DFT results

Task: estimate the PBEsol result for RbCO (space group I4/mmm).
Answer: strong-absorption onset (α = 10 μm⁻¹) 4.364 eV, spectral reflectance at 589 nm 9.543 %, n at 589 nm 1.894, extinction coefficient κ (λ = 589 nm) 0.000, n at 193 nm 1.873 and extinction coefficient κ (λ = 193 nm) 1.173

Q: What does HSE06 give for 4H-germanium (space group P6<sub>3</sub>/mmc) (+3% shear strain between [11-20] and [1-100])?
A: The strong-absorption onset (α = 10 μm⁻¹) is 2.010 eV, the extinction coefficient κ (λ = 589 nm) is 0.616, the n at 193 nm is 1.188 and the extinction coefficient κ (λ = 193 nm) is 2.872.
In the lab, unstrained Ge (amorphous) shows a refractive index of 4 (long-wavelength limit).

Q: What does PBEsol give for tetragonal perovskite barium titanate (+5.4% shear strain between [100] and [001])?
A: The strong-absorption onset (α = 10 μm⁻¹) is 2.887 eV, the spectral reflectance at 589 nm is 22.02 %, the n at 589 nm is 2.768, the extinction coefficient κ (λ = 589 nm) is 0.002, the n at 193 nm is 2.154 and the extinction coefficient κ (λ = 193 nm) is 0.752.
In experiments on unstrained BaTiO3 (P4mm), the refractive index is 2.4 (average index).

Task: estimate the r2SCAN+rVV10 result for Fr3CsBrCl3 (space group Amm2).
Answer: strong-absorption onset (α = 10 μm⁻¹) 5.681 eV, spectral reflectance at 589 nm 6.289 %, n at 589 nm 1.669, extinction coefficient κ (λ = 589 nm) 0.000, n at 193 nm 2.027 and extinction coefficient κ (λ = 193 nm) 0.342

Task: estimate the DD-RSH-CAM result for selenium dioxide (space group P4<sub>2</sub>/mbc) (at 4.5 GPa).
Answer: strong-absorption onset (α = 10 μm⁻¹) 6.449 eV, spectral reflectance at 589 nm 11.02 %, n at 589 nm 1.994, extinction coefficient κ (λ = 589 nm) 0.000, n at 193 nm 2.796 and extinction coefficient κ (λ = 193 nm) 0.117
In the lab, SeO2 (P42/mbc) at ambient pressure shows a refractive index of 1.76 (at 589 nm).

Q: What does HSE06 give for TiZrO<sub>4</sub> (titanium zirconium oxide) (space group C2/m) (+3% uniaxial strain along [001], other dimensions held)?
A: The strong-absorption onset (α = 10 μm⁻¹) is 4.974 eV, the spectral reflectance at 589 nm is 12.83 %, the n at 589 nm is 2.116, the extinction coefficient κ (λ = 589 nm) is 0.000, the n at 193 nm is 2.084 and the extinction coefficient κ (λ = 193 nm) is 1.185.
When TiZrO4 (Pbcn) is measured, the refractive index is 2.2 (film, at 500 nm).

Task: estimate the Hartree-Fock result for CuGa<sub>4</sub>AlTe<sub>8</sub> (copper gallium aluminum telluride) (space group P-42m) (-1.5% uniaxial strain along [001]).
Answer: strong-absorption onset (α = 10 μm⁻¹) 6.396 eV, spectral reflectance at 589 nm 14.77 %, n at 589 nm 2.249, extinction coefficient κ (λ = 589 nm) 0.000, n at 193 nm 3.149 and extinction coefficient κ (λ = 193 nm) 0.178

Q: What does DSH give for molybdenum diselenide (space group P-6m2) (at 2 GPa)?
A: The strong-absorption onset (α = 10 μm⁻¹) is 2.053 eV, the spectral reflectance at 589 nm is 41.57 %, the n at 589 nm is 4.558, the extinction coefficient κ (λ = 589 nm) is 0.559, the n at 193 nm is 1.582 and the extinction coefficient κ (λ = 193 nm) is 2.451.
Experiment gives MoSe2 (P63/mmc) at ambient pressure a refractive index of 4.22.